First-principles data

* 2H-TaS2 (P63/mmc), sheet, 3 layers: LDA density of states within about 0.2 eV of the Fermi energy 0.738 states/eV per atom
* Al₂Li₃ (101̄1) (R3̄m), 11.1 Å thin film: optB88-vdW density of states within about 0.2 eV of the Fermi energy 0.310 states/eV per atom
* S-Al₂CuMg (001), 10.7 Å thin film: GGA-PBEsol density of states within about 0.2 eV of the Fermi energy 0.420 states/eV per atom
* pyrite-type NiS₂ (001), 8.3 Å thin film: r²SCAN density of states within about 0.2 eV of the Fermi energy 0.615 states/eV per atom
* Sn₂CuPt (010) (Pnnm), 7.0 Å thin film: GGA-PBE density of states within about 0.2 eV of the Fermi energy 0.494 states/eV per atom
* epsilon-Ti₂N (001) (P4₂/mnm), 7.5 Å thin film: r²SCAN density of states within about 0.2 eV of the Fermi energy 0.831 states/eV per atom
* fluorite-type PtSn2 (Fm-3m), (111) surface, 14.9 Å film: AM05 density of states within about 0.2 eV of the Fermi energy 0.457 states/eV per atom
* AuSbTe₂ (112̄0) (R3m), 6.2 Å thin film: PBE+D3(BJ) density of states within about 0.2 eV of the Fermi energy 0.504 states/eV per atom